crystal & system & method & remark & change in adsorption energy from the clean surface (positive if weaker) [eV] \\
\hline
Mo(C$_6$H$_6$)(ads) on CN-precovered Mo(110) with a CN areal density of 4.5 × 10^14 cm⁻² & simulation cell of 1.12 nm² in the surface plane & RPBE//rev-vdW-DF2 & the same calculation in rev-vdW-DF2 missed its lab check on clean surfaces; the layer rearranges into a higher form than its reference, and a lower one may exist; it binds differently on the clean surface & -0.77 \\